compound, symmetry, system, functional, remark, result
LaCeSiI, P3m1, -, r²SCAN, -, heat of formation -1.07 eV atom⁻¹
La3CuHfS7, P63, -, r²SCAN, -, mean atomic volume 24.1 Å³/atom
Ti3PtC2, P63/mmc, -, r²SCAN, -, mean atomic volume 12.1 Å³/atom
"WS2 (dopant: Nb, doping density: 10^20.46/cm³, growth: 1100 °C at anion share 0.85)", -, -, VASP (PBEsol with hybrid band edges), an upper limit, log10 of the compensating charge density in cm⁻³ 12
C1 N1 V2, #194, (10-12) surface plane, r2SCAN+rVV10, -, surface energy γ 3.13 J/m²
YTiO2N, Cc, (110) surface, r²SCAN, -, surface energy γ 1.66 J/m²
Ac1 Cu1, #62, (1 0 1) surface plane, r²SCAN, -, surface energy γ 0.82 J/m²
LaAgO2, R-3m, -, "PET-OMat, on slabs that it relaxed and DFT didn't", -, "area-weighted surface energy ⟨γ⟩ from the Wulff construction (MLIP-relaxed slabs, no DFT relaxation) 0.48 J/m²; fraction of the equilibrium crystal shape covered by its dominant {hkl} family, from slabs relaxed only with a machine-learning potential 89 %; equilibrium morphology flatness (slabs optimized with a machine-learning force field alone) 1; Wulff shape elongation (slabs relaxed with an MLIP only) 1.61; equilibrium morphology sphericity from slabs optimized solely with a machine learning force field 0.81"